Simulation summary

At the DFT-r2SCAN level, an O atom (bonded to 2 In and 2 Ga; 2.46 Å from the defect) at an O vacancy holding two H (charge +2; as one H on metal and a hydroxyl; the missing O was bonded to 1 In and 2 Ga; nearest metals Ga at 1.6 Å, Ga at 2.0 Å, In at 2.6 Å, Ga at 3.2 Å and Ga at 3.3 Å) in amorphous In-Ga-Zn oxide (In:Ga:Zn = 1:4:1) (remark: such values missed their lab check; a learned potential made the glass; the sign means little, as η is near 1) shows a ¹⁷O C_Q of -1.63 MHz and an EFG asymmetry parameter η of 0.91.
At the r2SCAN on r2SCAN+rVV10 geometries level, the adsorbed product of the step ZnEt2 → ZnEt* + Et* on Ru(0001) surface with a 1/4 ML p(2×2) oxygen adlayer in hcp hollow sites (adsorbate coverage of 0.99 per nm²) (remark: the product may have lower forms) shows an adsorbate-modified work function of 4.62 eV.
According to B2GP-PLYP-D3(BJ)//ωB97X-D3(BJ), the CO⁺ + FeH2 + 2e⁻ fragmentation channel of gas-phase FeH2(CO) under electron impact (remark: not checked against measurements; a ground state's spin is unsure) has a 0 K thermochemical threshold energy of 14.34 eV.
According to transition-state theory on optB88-vdW//r2SCAN+rVV10, aniline adsorbed on amorphous SiO2 bearing 4.1 fluorine atoms per square nanometer (1.45 nm² of surface per supercell) (remark: not checked against measurements; one patch of a glass that a learned potential made; the slab has a lower form) has an Arrhenius parameter Ea of molecular desorption at 250 °C of 0.77 eV, a log10 of the molecular desorption rate constant in s⁻¹ at 150 °C of 7.8, a log10 of the molecular desorption rate constant in s⁻¹ at 250 °C of 9.6, a log10 of the molecular desorption rate constant in s⁻¹ at 350 °C of 10.8 and a log10 of the molecular desorption rate constant in s⁻¹ at 450 °C of 11.6.
At the r2SCAN+rVV10 + SOC level, Mo-substitutional Rh in freestanding ML 2H-MoTe2 (remark: such values missed their lab check) shows a (+2/+1) CTL above the VBM of -0.47 eV, a (+2/+1) CTL below the CBM of 1.51 eV, a (+2/+1) charge transition level relative to the vacuum level of -5.41 eV, a (+1/0) CTL above the VBM of 0.16 eV, a (+1/0) CTL below the CBM of 0.88 eV and a (+1/0) charge transition level relative to the vacuum level of -4.79 eV.
According to PBEsol at r2SCAN's lattice, a substitutional carbon impurity at the oxygen site neighboring a substitutional magnesium impurity at the zirconium site (CO–MgZr) in monoclinic O2Zr [P2_1/c] (charge +2, at a 3-fold site of O, C1 symmetry, local vibrational mode: the 2nd highest of 3, mainly a stretch of O-C) (remark: its lab check passed, but had no case like this) has a harmonic vibrational frequency of 1108 cm^-1.
At the RPBE on r2SCAN+rVV10 geometries level, a shorted MFM capacitor with a Pca21 ZrO2(001) ferroelectric layer and SrVO3(001) electrodes (VO2 termination) (8 cation planes thick, cubic perovskite SrVO3 strained to fit the film, abrupt single-domain model, polarization counted from cubic fluorite) (remark: the same calculation in r2SCAN+rVV10 missed its lab check; the electrode is strained by up to 6.3%; an electrode reconstructed; sensitive to spin; includes any change in the interface's bonding) shows a change in electron Schottky barrier height on polarization reversal (P away from minus toward the electrode) of -1.04 eV.
According to RPBE//rev-vdW-DF2, an adlayer of PF3 on Rh(211) (1.07 nm² cell) has an average adsorption energy per adsorbate at a coverage of 0.9 nm⁻² (negative if bound) of -1.37 eV, an average adsorption energy per adsorbate at a coverage of 1.9 nm⁻² (negative if bound) of -1.35 eV, an average adsorption energy per adsorbate at a coverage of 2.8 nm⁻² (negative if bound) of -1.34 eV, an average adsorption energy per adsorbate at a coverage of 3.7 nm⁻² (negative if bound) of -1.22 eV, an average adsorption energy per adsorbate at a coverage of 4.7 nm⁻² (negative if bound) of -1.07 eV and an average adsorption energy per adsorbate at a coverage of 5.6 nm⁻² (negative if bound) of -0.81 eV.
According to RPBE//rev-vdW-DF2, the reaction Si3H8* + Br* → SiH3SiH2SiH2* + HBr* on Si-terminated ZrSi2(021) (axes c < a < b) (remark: a pose with a barely broken bond is lower) has a ΔE‡ from the separately adsorbed reactants of 1.73 eV.
According to HSE06 (partly with r2SCAN force constants) + T-matrix and Boltzmann transport, a substitutional zirconium impurity at the hafnium site (ZrHf) in baddeleyite-type HfO2 (with 1 × 10²⁰ cm⁻³ of charge-neutral defects) (remark: the same calculation in r2SCAN missed its lab check; the host's anharmonic force constants fit less well than usual) has an average phonon-defect scattering rate at 1.5 THz due to force-constant changes only of 0.012 ns⁻¹, an average phonon-defect scattering rate at 2 THz due to force-constant changes only of 0.036 ns⁻¹, an average phonon-defect scattering rate at 3 THz due to force-constant changes only of 0.25 ns⁻¹, an average phonon-defect scattering rate at 4 THz due to force-constant changes only of 0.66 ns⁻¹, an average phonon-defect scattering rate at 6 THz due to force-constant changes only of 0.57 ns⁻¹ and an average phonon-defect scattering rate at 8 THz due to force-constant changes only of 3.6 ns⁻¹.
At the CCSD(T)//ωB97X-D3(BJ) level, the gas-phase dissociative ionization e⁻ + VCl3I → VCl2I + Cl⁺ + 2 e⁻ (remark: not checked against measurements; some of this molecule's thresholds have a large triples correction) shows a 0 K thermochemical threshold energy of 16.18 eV.
According to r2SCAN on r2SCAN+rVV10 geometries, a C atom (in C3H9Si; bonded to 3 H and Si; one of 3 alike) of the adsorbed product of the step SiMe3(NMe2) → SiMe3* + NMe2* on pristine Al(111) (adsorbate coverage of 0.91 per nm²) (remark: the product may have lower forms) has an atoms-in-molecules (AIM) charge on C in the ground state of -0.72 e, a Bader atomic charge q(C) in the core-hole final state, hole charge counted of -1.40 e, a Bader electron gain ΔN of the adsorbate in response to core ionization (overestimates the transferred charge) of 0.54 and a spread of the C 1s initial-state shifts across like atoms (highest minus lowest) of 0.12 eV.
At the DFT-r2SCAN level, a substitutional nitrogen impurity at the oxygen site (NO) in c-In2O3 (remark: this charge state isn't settled) shows a Bader charge of the N atom in charge state +3 of -0.19 e, a Bader charge of the N atom in charge state +2 of -0.59 e, a Bader charge of the N atom in charge state 0 of -1.21 e and a Bader charge of the N atom in charge state -1 of -1.55 e.
At the HSE06 on r2SCAN geometries level, an In atom (bonded to 6 O; 2.88 Å from the defect) at an O vacancy holding two H (charge 0; as two H on metals; the missing O was bonded to 2 In and 2 Ga; nearest metals Ga at 2.1 Å, In at 2.1 Å, Ga at 2.2 Å, In at 2.5 Å and Ga at 3.3 Å) in a-In-Ga-O (cation ratio In:Ga = 3:1) (remark: such values missed their lab check, which had only other elements; a learned potential made the glass; the sign means little, as η is near 1) shows a ¹¹⁵In C_Q of -159 MHz.
At the r2SCAN-D4//ωB97X-D3(BJ) level, the reaction IrCl(CO)3(g) + SiH4(g) → Ir(SiH3)(CO)3(g) + HCl(g) (remark: not checked against measurements) shows a H(TS) − ΣH(isolated starting reactants) at 298 K for step 1 of 2 on the singlet path of 30.1 kJ mol⁻¹.
At the PBEsol on rescaled r2SCAN geometries level, a neutral iridium vacancy (VIr) in IrAl intermetallic [Pm-3m] (μ_Ir taken from the elemental phase) (remark: not checked against measurements; the real crystal is probably full of vacancies, unlike this ideal one) shows a defect formation energy of 0.66 eV.
According to binary-encounter-Bethe (BEB) theory on Hartree-Fock orbitals with an ωB97M-V threshold, gaseous Sb(SiMe3)2 (name: bis(trimethylsilyl)antimony) (remark: not checked against measurements) has a ⟨σ_ion v⟩ for Maxwellian electrons at kT_e = 2 eV of 1.8e-15 m³/s, a ⟨σ_ion v⟩ for Maxwellian electrons at kT_e = 3 eV of 1e-14 m³/s, a ⟨σ_ion v⟩ for Maxwellian electrons at kT_e = 5 eV of 5.2e-14 m³/s and a ⟨σ_ion v⟩ for Maxwellian electrons at kT_e = 10 eV of 2.3e-13 m³/s.
At the ωB97M-V without VV10//ωB97X-D3(BJ) level, gaseous SbF2 (name: antimony difluoride) shows a permanent dipole moment of 3.22 D.
At the PBEsol on HSE06 geometries level, a substitutional magnesium impurity at the tin site (MgSn) in rutile O2Sn (charge -1, spin 1/2, about Cs symmetry, nucleus: Sn with 6 O at 2.02 to 2.09 Å, 4.78 Å from the atom with the most spin, mean of 2 alike) (remark: the isotropic part lacks core polarization) shows an isotropic ¹¹⁹Sn hyperfine coupling constant A_iso of 37.1 MHz and an anisotropic ¹¹⁹Sn hyperfine coupling constant b (A∥ = a + 2b) of -0.33 MHz.
According to DFT-HSE06, cubic Laves phase Ni2Zr (cell and coordinates from the r²SCAN meta-GGA) (remark: the lattice has imaginary phonons at 295 K in one or more functionals) has a ballistic-limit conductance per cross-sectional area, current crossing the (001) plane of 0.536 ×10¹⁵ S/m², a ballistic-limit conductance per cross-sectional area, current crossing the (110) plane of 0.565 ×10¹⁵ S/m² and a ballistic-limit conductance per cross-sectional area, current crossing the (111) plane of 0.583 ×10¹⁵ S/m².
According to r2SCAN+rVV10, Ga/Nb-substituted CaTiO3 in the perovskite structure (1 Ti-site Ga and 1 Ti-site Nb per 8 f.u.) (lowest-energy configuration found, zero stress, space group P1, pseudocubic axes with a ≤ b ≤ c) (remark: not checked against measurements) has a lattice constant a of 3.812 angstrom, a cell length b of 3.823 angstrom, a unit cell parameter c of 3.826 angstrom, a cell volume divided by the number of formula units of 55.76 Å³, an average bond angle at anions shared by neighboring octahedra of 153.6 deg and a largest deviation of α, β or γ from 90° of 1.1 deg.
At the r2SCAN+rVV10 level, the etch step *Al + *OH + HF(g) → *Al-F + H2O(g) (HF turning OH into H2O; once the site has reacted with 1 HF) on clean α-Al2O3(0001) (periodic surface cell, 1.37 nm² in area) (remark: not checked against measurements; a barrierless path may exist; a better way to the gas may need less; a higher saddle may lie on the way; a lower path may exist; a surface atom is also pulled from its site; the saddle covers only a later part of the step) shows an overall barrier including desorption (largest rise from any state to a later one) of 2.50 eV.
At the DFT-PBEsol level, InP [F-43m] (in shear on (111) along [1-10], other stresses relaxed) shows a Cauchy shear stress τ under 21% shear deformation of 4.18 GPa, a Cauchy shear stress τ under 24.5% shear deformation of 4.51 GPa, a Cauchy shear stress τ under 28% shear deformation of 4.65 GPa, a Cauchy shear stress τ under 31.5% shear deformation of 4.58 GPa and a Cauchy shear stress τ under 35% shear deformation of 4.30 GPa.
According to HSE06 on r2SCAN geometries, an H atom (of a hydroxyl; nearest O at 1.009 and 1.58 Å; its O has Ga at 1.85 Å (which has 4 O), In at 2.40 Å (5 O), In at 2.46 Å (5 O)) at interstitial H (charge -1; as a hydroxyl; nearest metals Ga at 2.4 Å, Zn at 2.5 Å, In at 2.5 Å, Zn at 3.0 Å and In at 3.0 Å) in amorphous InGaZnO4 of low density (4.75 g/cm³) (remark: such values missed their lab check, which had only other elements; a learned potential made the glass; it may ionize in a larger cell; metals trap two of the electrons, and in HSE06 such forms are almost never as stable as charge +1) has a C_Q(²H) of 0.170 MHz and an EFG asymmetry parameter η of 0.07.